r2SCAN gives Ta3Si4(110) (#139) an E_surf of 2.06 J/m^2.

r2SCAN gives La11BiGa20O48(010) (#22) an E_surf of 1.32 J/m^2.

r2SCAN predicts that Nd3Si6N11(111) (#100) has an E_surf of 1.87 J/m^2.

r2SCAN gives the (10-17) surface of Sr3La4O9 (R3) an E_surf of 0.77 J/m^2.

r2SCAN predicts that ErIrSi(101) (#62) has an E_surf of 1.45 J/m^2.

r2SCAN predicts that PbZn15Si8O32(010) (#1) has an E_surf of 0.75 J/m^2.

r2SCAN gives FeCoSi(210) (#62) an E_surf of 1.83 J/m^2.

r2SCAN gives La27RhPt17(11-1) (#1) an E_surf of 0.81 J/m^2.

PBEsol gives Nb6RhAu(210) (#200) an E_surf of 2.62 J/m^2.

r2SCAN gives Ag8BiGa7O16(111) (#1) (remark: may be polar) an E_surf of 0.76 J/m^2.

r2SCAN gives ordered Hf0.75Ti0.25O2(112) (#121) an E_surf of 1.47 J/m^2.

r2SCAN predicts that PbSc2O2(103) (#139) has an E_surf of 0.83 J/m^2.

r2SCAN gives the (10-14) surface of MgZrO3 (R-3) an E_surf of 1.12 J/m^2.

r2SCAN predicts that magnesium molybdate(11-1) (#2) has an E_surf of 0.71 J/m^2.

r2SCAN predicts that Ni2ZnP(201) (#62) (no spin) has an E_surf of 1.35 J/m^2.

PBEsol gives the (103) surface of Nb5Si3 (I4/mcm) an E_surf of 2.82 J/m^2.

r2SCAN+rVV10 predicts that Ca2ZnP2(130) (#36) has an E_surf of 0.95 J/m^2.

r2SCAN+rVV10 gives Hf2TiN(105) (#71) an E_surf of 2.40 J/m^2.

r2SCAN predicts that X2 phase yttrium oxyorthosilicate(20-1) has an E_surf of 1.10 J/m^2.

r2SCAN predicts that Mg2PdCu3(20-25) (#166) has an E_surf of 1.43 J/m^2.

r2SCAN predicts that AgCd2InSe4(110) (#121) has an E_surf of 0.36 J/m^2.

r2SCAN predicts that BaCuTe2(001) (#129) has an E_surf of 0.20 J/m^2.

r2SCAN gives Sr3CrN3(10-12) (#176) (no spin) an E_surf of 0.80 J/m^2.

r2SCAN gives the (101) surface of SrZrO3 (Pnma) an E_surf of 1.26 J/m^2.

RPBE gives Pd3Ge2(111) (#63) an E_surf of 0.84 J/m^2.

r2SCAN gives BaPr2PdO5(101) (#127) an E_surf of 1.25 J/m^2.

r2SCAN gives Sc3MgN(210) (#221) an E_surf of 1.63 J/m^2.

r2SCAN predicts that Ta3V7Si6(31-1) (#8) has an E_surf of 2.66 J/m^2.

r2SCAN+D4 gives Ag4Ta7VF48(101) (#1) an E_surf of 0.19 J/m^2.

r2SCAN gives YZr5N4(100) (#12) an E_surf of 1.51 J/m^2.

r2SCAN gives BaPd3Sn2(20-21) (#183) an E_surf of 0.73 J/m^2.

r2SCAN+rVV10 predicts that NaTlBi4(130) (#63) (remark: perhaps lowered by a distortion) has an E_surf of 0.38 J/m^2.